Calculated properties

At the GGA-PBEsol level, a neutral vacancy on the Cd sublattice in Cd1 H6 Si1 (R-3) (32-atom supercell) shows a density of states N(E) averaged over approximately EF ± 0.4 eV of 0.142 states/eV per atom. At the PBE0@PBE level, neutral antisite In on the Ga sublattice (site 2 of 4) in Al1 Ga4 In1 P6 (P3m1) (36-atom supercell) shows a theoretical largest Eg near the Fermi energy of 2.399 eV and a theoretical E_LUMO − E_HOMO of 2.399 eV. At the rev-vdW-DF2 level, a neutral Mo-on-Se antisite in NbMoS2Se2 (P-6m2) (24-atom cell, from the pure elements) shows a ΔEf of 3.68 eV. At the GGA-PBE level, a (10-11)-oriented surface of ilmenite-type NaNbO3 (R-3) (film thickness 8.9 Å) shows an E_vac − E_VBM of 6.10 eV. According to DFT-LDA, the neutral F interstitial in Mo2 Se7 Te1 W2 (Cm) (relative to the pure elements, supercell of 24 atoms) (remark: doubtful: it includes the strain energy of another functional's geometry) has a ΔEf of -0.99 eV. At the PBE+U level, Ni substituting for Zn in MgZnO2 (R3m) (1 in 7) shows a theoretical E_LUMO − E_HOMO of 1.458 eV. According to GGA-PBEsol, a substitutional Sn impurity at the Hf site (next to 6 N) in C1 Hf4 N3 (Pm-3m) (substituted fraction x = 1/16) has a density of states N(E) averaged over approximately EF ± 0.4 eV of 0.295 states/eV per atom. According to GGA-PBEsol, a slab cut parallel to the (001) plane of C1 Ti1 (approximately 11 Å thick, with Zr on the outermost Ti sites) has an electron work function of 3.63 eV. According to MEAM (force field), a (110)-oriented surface of Co2 Fe3 Ni1 (P4/mmm) (film thickness 6.1 Å) has a surface energy per unit area of 2.25 J/m^2. In the lab, the (110) surface of In1 Sb1 (F-43m) shows an electron affinity of 4.59 eV (single crystal, (110) face, photoelectric threshold minus gap). According to GGA-PBE, a (110)-oriented surface of In1 Sb1 (film thickness 14.1 Å) has a conduction band minimum below the vacuum level of 4.11 eV. According to r2SCAN meta-GGA, Fe1 Zr2 (I4/mcm) has a density of states N(E) averaged over approximately EF ± 0.2 eV of 0.871 states/eV per atom. At the PBE+D3(BJ) level, ordered MoSe1.75Te0.25 (P3m1) shows an a-axis length of 3.305 Å and a unit cell dimension c of 25.69 Å. Measurements on O2 Zr1 (phase not stated) find an electron affinity of 2.07 eV. According to PBE0@PBE, a (100)-oriented surface of O2 Zr1 (Pca2_1) (film thickness 5.3 Å) has a conduction band minimum below the vacuum level of 2.51 eV. According to GGA-PBEsol, Ba1 O6 Sr1 Te1 Zn1 (F-43m) has a formation energy per atom of -2.08 eV atom⁻¹. According to MACE-MPA-0 (machine-learned potential), a neutral vacancy on the Hf sublattice in Hf1 N2 W1 (P-6m2) (relative to the pure elements, supercell of 36 atoms) has a ΔEf of -0.05 eV. At the GGA-PBEsol level, a (110)-oriented surface of B2 Fe1 Ni3 (Fmm2) (film thickness 3.6 Å) (remark: not the ground state) shows a theoretical band gap of 0.00 eV. At the GGA-PBEsol level, ordered In0.8Ga0.2P (R3m) shows a formation energy per atom of -0.22 eV atom⁻¹. According to DFT-LDA, a neutral vacancy on the Li sublattice in Cl8 Li6 V1 (Fm-3m) (30-atom supercell) has a M_tot per cell of 5 μB and a maximum atom-resolved spin moment of 2.109 μB. At the mBJ level, O9 Sr3 Ti2 Zr1 (Cmmm) (remark: doubtful) shows a reciprocal of the direction-averaged inverse hole effective mass of 1.652 m_0. At the GGA-PBEsol level, a (100)-oriented surface of ordered Ta0.5Nb0.5C (C2/m) (film thickness 11.0 Å) shows a surface energy per unit area of 3.53 J/m^2. At the GGA-PBE level, AgAl (P-6m2) shows a density of states N(E) averaged over approximately EF ± 0.4 eV of 0.233 states/eV per atom. According to B3LYP, a (11-20)-oriented surface of In1 N1 (film thickness 3.6 Å) has an E_vac − E_VBM of 6.23 eV. According to HSE06 hybrid DFT, In1 N3 Sc2 (P-3m1) has a theoretical minimum direct energy gap of 3.350 eV. When HfO2 (phase not stated) is measured, the electron affinity is 2.7 eV. At the DFT-LDA level, the (100) surface of HfO2 (P42/nmc) (5.3 Å film) shows a conduction band minimum below the vacuum level of 2.38 eV.